When Bi4O4Se3 (Amm2) is calculated with HSE06 with spin–orbit coupling, the undoped Seebeck coefficient (a, 600 K) is 348 μV/K, the undoped Seebeck coefficient (a, 900 K) is 242 μV/K, the undoped Seebeck coefficient (b, 600 K) is 345 μV/K, the undoped Seebeck coefficient (b, 900 K) is 201 μV/K, the undoped Seebeck coefficient (c, 600 K) is -747 μV/K and the undoped Seebeck coefficient (c, 900 K) is -548 μV/K. When Na3As-type Rb3Sb is calculated with HSE06 with spin–orbit coupling, the undoped Seebeck coefficient (600 K) is -408 μV/K and the undoped Seebeck coefficient (900 K) is -276 μV/K. When Sr3Ga2As4 (C2/c) is calculated with r²SCAN with spin–orbit coupling, the undoped Seebeck coefficient (600 K) is 164 μV/K and the undoped Seebeck coefficient (900 K) is 175 μV/K. We ran HSE06 with spin–orbit coupling on In3AlN4 (Cm) and found that its undoped Seebeck coefficient (900 K) is -647 μV/K. When 3R-MoSe2 is calculated with r²SCAN with spin–orbit coupling (remark: The undoped crystal's own electrons and holes change the coefficient by 10 μV/K or more up to 10¹⁸ per cm³ at 900 K, and the second set's often at heavier doping and lower temperature too. Those values hang on the gap, and on giving electrons and holes the same relaxation time. r2SCAN usually makes a gap too narrow. HSE06 gives these bands a gap of 1.37 eV), the undoped Seebeck coefficient (a, 600 K) is -102 μV/K, the undoped Seebeck coefficient (a, 900 K) is -36 μV/K, the undoped Seebeck coefficient (c, 600 K) is -294 μV/K and the undoped Seebeck coefficient (c, 900 K) is -194 μV/K. When AgAs2 (P21/c) is calculated with HSE06 with spin–orbit coupling, the undoped Seebeck coefficient (600 K) is -222 μV/K and the undoped Seebeck coefficient (900 K) is -144 μV/K. When Li3NdSb2 (P-3m1) is calculated with r²SCAN with spin–orbit coupling (remark: The undoped crystal's own electrons and holes change the coefficient by 10 μV/K or more up to 10¹⁹ per cm³ at 300 K, up to 10²⁰ at 600 K and up to 10²⁰ at 900 K, and the second set's often at heavier doping and lower temperature too. Those values, of which some even have their sign reversed, hang on the overlap, and on giving electrons and holes the same relaxation time. r2SCAN can close a real gap. In the DFT code and without spin-orbit coupling, HSE06 gives these bands a gap of 0.07 eV), the undoped Seebeck coefficient (300 K) is -38 μV/K, the undoped Seebeck coefficient (600 K) is -36 μV/K and the undoped Seebeck coefficient (900 K) is -31 μV/K. We ran r²SCAN with spin–orbit coupling on ordered GeTe0.8S0.2 (Imm2) (remark: The undoped crystal's own electrons and holes change the coefficient by 10 μV/K or more up to 10¹⁹ per cm³ at 600 K and up to 10¹⁹ at 900 K, and the second set's often at heavier doping and lower temperature too. Those values hang on the gap, and on giving electrons and holes the same relaxation time. r2SCAN usually makes a gap too narrow. HSE06 gives these bands a gap of 0.47 eV) and found that its undoped Seebeck coefficient (a, 300 K) is 368 μV/K, its undoped Seebeck coefficient (a, 600 K) is 217 μV/K, its undoped Seebeck coefficient (a, 900 K) is 144 μV/K, its undoped Seebeck coefficient (b, 300 K) is -166 μV/K, its undoped Seebeck coefficient (b, 600 K) is 17 μV/K and its undoped Seebeck coefficient (b, 900 K) is 90 μV/K.